Computed values

compound, space group, system, method, remark, result
amorphous CaMgSi2O6, -, "one He atom, at one cell's bottleneck, centred 1.92 Å from the nearest atom of the undisturbed glass, closest contact He to Ca 2.14 Å", transition-state theory on r2SCAN+rVV10, not checked against measurements; a learned potential made the glass; bonds of the glass change; what the saddle joins is unconfirmed; the barrier is only a lower bound for its path; uncertain by an order of magnitude or more; a real film may be far more permeable, "log10 of the permeability in mol/(m s Pa) (that cell's, dilute gas, 25 °C) -28.8; log10 of the permeability in mol/(m s Pa) (that cell's, dilute gas, 200 °C) -23.1; log10 of the permeability in mol/(m s Pa) (that cell's, dilute gas, 400 °C) -20.2; log10 of the permeability in mol/(m s Pa) (that cell's, dilute gas, 900 °C) -17.3"
F-terminated wurtzite ZnO(10-10) with 11.9 F/nm², -, "ligand transfer F* + Zn(acac)2 → acac* + ZnF(acac), which hands acac to a top Zn atom (originally bonded to 4 F and 1 O), 1.34 nm² surface cell", HSE06-D3(BJ)//r2SCAN+rVV10, "r2SCAN+rVV10 missed its lab check on barriers; a higher saddle may lie on the way; a lower path may exist; a more strongly bound state lies off this path; the saddle may be that of another motion; the surface is metastable, as it has a lower form", "overall barrier (largest rise from any state to a later one, desorption included) 1.78 eV"
amorphous In-Zn oxide (In:Zn = 1:1), -, "O atom (of a hydroxyl; neighbours In at 2.07 Å (which has 5 O), In at 2.30 Å (6 O), In at 2.47 Å (6 O); H at 1.010 Å; 1.01 Å from the defect) at interstitial H (charge +1; as a hydroxyl; nearest metals In at 2.6 Å, Zn at 2.6 Å, In at 2.6 Å, In at 2.7 Å and In at 3.2 Å)", LAK ΔSCF on r2SCAN geometries, "a learned potential made the glass; without the cell's charged background, about 0.2 eV higher per unit of positive charge", core-level O 1s binding-energy shift (relative to its element's mean in the defect-free film) 1.39 eV
diamond cubic Si, "Fd-3m, cubic", "W on a lattice site (W_Si), q = -1, 1 unpaired spin", r²SCAN, sensitive to a small gap between the defect's levels, stretching force constant between W and Si (the 4 nearest Si) 11.1 eV/Å²
Al2SiO5 film on the GaN(0001) substrate, -, Ga atom (bonded to 4 N at 1.93 to 1.99 Å; 3.4 Å from the defect's centre; 4.2 Å into the GaN from the interface at the N face (000-1) of GaN) at interstitial H (charge +1; 5.4 Å into the GaN from the interface at the N face (000-1) of GaN) in a stack, r2SCAN ΔSCF on HSE06 geometries, atoms' shifts narrowly missed their lab check; one small model of the interface, core-level Ga 2p binding-energy shift (relative to the mean line inside the GaN without the defect) 0.48 eV
TaF4 adsorbed on Si-terminated TaSi2(10-12) with 15.7 × 10¹⁴ atoms/cm² of predeposited Si, -, surface cell area 1.53 nm², RPBE//rev-vdW-DF2, the same calculation in rev-vdW-DF2 missed its lab check on clean surfaces; the surface itself rearranges; the layer rearranges into a lower form than its reference; the layer is metastable; the clean surface was searched harder than the layer, change in adsorption energy from the clean surface (positive if weaker) 0.31 eV
reactant complex (RC) of the protolysis SiCl(CH3)2(OH)(g) + H2O(g) → SiCl(CH3)(OH)2(g) + CH4(g), -, total electron spin 0, PW6B95-D3(BJ)//ωB97X-D3(BJ), not checked against measurements, enthalpy at 298 K relative to the separated reactants -25.3 kJ/mol
Al(CH3CH(CH2)CH3)3 adsorbed on Al/Ni-terminated NiAl(110) precovered with 1.2 iPr-amd per nm², -, "1.64 nm² cell, iPr-amd: N,N'-diisopropylacetamidinate", optB88-vdW//rev-vdW-DF2, "a rough estimate, and no saddle; the path's top lies elsewhere", "energy to press the molecule through the layer, relative to the gas 0.98 eV"
"aqueous cleavage of the Ge-Si bond of Ge(OH)-Si at a corner of a ten-atom cage cut from silicon and capped with H, as on a (111) face, with Si elsewhere (a cluster model of SiGe) by HF2⁻", -, "with 3 extra water molecules treated explicitly, 1 mol L⁻¹ etchant, direct pathway involving no adduct", LC-ωPBE-D3(BJ)/SMD//B3LYP-D4, this method missed its lab check, "Gibbs energy of the reactant complex relative to the separated reactants (25 °C) 23.7 kJ/mol; Gibbs energy of the transition state relative to the separated reactants (Ge-F forms, Ge-Si breaks and 2 H transfers, 25 °C) 167.7 kJ/mol; Gibbs energy of the product complex relative to the separated reactants (25 °C) 31.5 kJ/mol"
A-type La2O3, -, "Sn-for-La substitution (Sn_La), total spin moment of 1 μB in the 0 charge state and 0 μB in the -1 charge state", HSE, one charge is never the lowest (negative U); the host also self-traps holes; such energies were too low in their lab check, vertical emission energy if radiative (hole capture at charge -1) 1.39 eV; vertical photoionization energy (hole release from charge 0) 3.93 eV
ZrC, Fm-3m, "Si migration by the vacancy mechanism, on C's site, paired with a vacancy of C, rich limits set by the pure elements or spontaneous vacancies, ignoring other compounds", r²SCAN, this method missed its lab check; diffusion in real samples may be far faster, activation energy of diffusion with equilibrium vacancies (Zr-rich) 2.53 eV; activation energy of diffusion with equilibrium vacancies (C-rich) 3.67 eV
a single W adatom on Cu(110) under 1.5% of biaxial tension, -, -, transition-state theory on RPBE with r2SCAN+rVV10's prefactor, "not checked against measurements; the adatom is metastable, as it's lower once it enters or rearranges the surface; functionals disagree on its spin; the prefactor is assumed, and may be tenfold off", rate per path of exchange with a surface atom (25 °C) 9.5e+10 s⁻¹
"BAs:Sn (F-43m, [Sn] = 2.3×10²¹ cm⁻³, 6.25% of the B sublattice)", -, "neutral dopants on a regular lattice, r2SCAN cell of the dopant-free crystal, SOC off", HSE06 on r2SCAN geometries, not checked against measurements, Fermi level above the conduction band edge (undoped host with as many electrons in jellium) 0.459 eV
the reaction Ru(chd)(CO)3* → Ru(CO)3* + chd* on Al-terminated RuAl(100) precovered with 4.3 C2H5 per nm², -, "1.61 nm² cell, chd: 1,3-cyclohexadiene", harmonic transition-state theory on r2SCAN+rVV10//rev-vdW-DF2, "the same calculation in rev-vdW-DF2 missed its lab check on clean surfaces' barriers; any barrier to entering the layer is left out; may be too fast, as any rise to the separated fragments isn't counted", "log10 of the reaction probability per collision from the gas (300 °C, if the layer doesn't block it) -6.6"
fluorinated (110) surface of rutile SnO2 bearing 9.3 F atoms per nm², -, "reaction Sn* + 4 F* + 3 C2H6(g) → Sn vacancy + SnF(C2H5)3(g) + 3 HF(g) at a top Sn atom (originally bonded to 5 O and 1 F), 1.29 nm² surface cell", ωB97M-V//r2SCAN+rVV10, r2SCAN+rVV10 missed its lab check on which materials etch; sensitive to the slab's thickness, overall reaction energy per atom removed 7.95 eV
Al3Ni2, "P-3m1, trigonal", "B_i migration, in its equilibrium configuration B kicks out a host Ni atom and occupies its site", PBEsol on rescaled r2SCAN geometries, "not checked against measurements; the lowest interstitial has a host atom off its site, which may take a high barrier to reach; in the undisturbed crystal it would dissolve less, bind to vacancies more strongly and perhaps move faster; reaching this path from the most stable site may cost more", migration barrier for diffusion within the (001) plane (without zero-point energy) 0.78 eV; migration barrier for diffusion within the (001) plane (with zero-point energy from r2SCAN) 0.79 eV
slab of GaN with Si3N4-covered polar faces, -, Ga atom (bonded to 4 N at 1.84 to 2.03 Å; 1.8 Å from the defect's centre; 1.3 Å into the GaN from the interface at the N face (000-1) of GaN) at an N dangling bond (backed by three Ga) (charge -1; 0.8 Å into the GaN from the interface at the N face (000-1) of GaN) in a stack, HSE06 ΔSCF, atoms' shifts narrowly missed their lab check; one small model of the interface, core-level Ga 2p binding-energy shift (relative to the same atom without the defect) -1.02 eV
InGaZnO4, P2/m, "N on O's site next to a vacancy of In, Ga and Zn ordered in rows, charge -1, spin 1/2, on the In site with 6 O at a mean 2.19 Å and the O site with 1 Ga and 3 In at a mean 2.15 Å, about C1 symmetry, nucleus: O with 2 Ga at 1.88 to 1.95 Å and 2 Zn at 2.00 to 2.25 Å, 2.72 Å from the atom with the most spin", HSE, this charge is never the stable one, principal ¹⁷O hyperfine value (smallest in size) -10.9 MHz; principal ¹⁷O hyperfine value (middle in size) -11.1 MHz; principal ¹⁷O hyperfine value (largest in size) -24.8 MHz; core-polarization part of the isotropic ¹⁷O hyperfine coupling 3.38 MHz
"aqueous WO2(OH)-OWO2OH + HF2⁻ reaction (W–O cleavage, WO3 cluster model)", -, "extra explicit waters: 6, etchant: 1 M, path: new group binds to the metal first", r2SCAN-D4/SMD//B3LYP-D4, "this method missed its lab check; the metal has fewer neighbors than in many solids, so may react far more easily than its film; the metal may hold too few waters; ωB97M-V's barriers on metals are below measured ones; forms with a further bridge, which can be much lower, were left out", "Gibbs energy barrier at 25 °C (largest rise from the reactants or any minimum reached first) 53.9 kJ/mol; log10 of the Eyring rate per bond in s⁻¹ (25 °C, 1 mol/L of etchant) 3.4"
4H-SiC, -, "S–C complex (S_C–C_i), quasi-cubic (k) C site, total magnetic moment 1 μB for q = +3 and 0 μB for q = +2, metastable configuration for q = +2", HISS, the pair isn't bound at some charges; such values missed their lab check, emission width at 0 K (electron capture at charge +3) 0.30 eV
anatase TiO2 co-doped with 1 Lu on Ti and 1 F on O sites per 16 formula units, -, "lowest-energy configuration found, zero stress, space group Pm, axes of the ideal anatase cell with a ≤ b", GGA-PBEsol, "not checked against measurements; functionals disagree on whether it's polar; the cell is polar, so this may be a frozen ferroelectric's response; includes local shifts around the defects", ionic polarization from formal charges 1.9 μC/cm²
amorphous HfO2 with a surface OH density of 6.7 nm⁻², -, "band of the O-H stretch of hydrogen-bonded OH bonded to two Hf (the lower in wavenumber of 2 such; one mode per cell) at the reacting site after the step O-HfCl3* + H2O → O-HfCl2(OH)* + HCl (earlier: HfCl4 binds at O-H and loses Cl as HCl), cell area 1.2 nm²", rev-vdW-DF2, "such values missed their lab check in r2SCAN+rVV10; one small patch, and a learned potential made the glass; the product may have lower forms", harmonic wavenumber 2503 cm-1
"MoO2Cl2(ads) → MoOCl2(ads) + O(ads) on Si-terminated Mo3Si(110), CH3-precovered at 7.4 nm⁻²", -, surface cell area 1.35 nm², rev-vdW-DF2, "this method missed its lab check on clean surfaces' barriers; the layer has a lower arrangement that the search missed; the barrier may be far too high, as the path may not begin at the reactant's lowest pose; the layer rearranges into a higher form than its reference, and a lower one may exist; the barrier may be far too high, as the top wasn't joined to the reactant; no saddle, as the path falls straight to the products", energy of the proposed path's top relative to the gas-phase reactant -0.52 eV
zinc-blende GaAs, -, "Te–vacancy complex (Te_As–V_Ga), total spin moment of 1 μB in the -1 charge state and 0 μB in the -2 charge state", HISS, "the carrier changes its orbital on the way; such barriers missed their lab check, and real ones can be far lower", Marcus capture barrier (electron capture at charge -1) 0.42 eV; Marcus capture barrier (hole capture at charge -2) 0.13 eV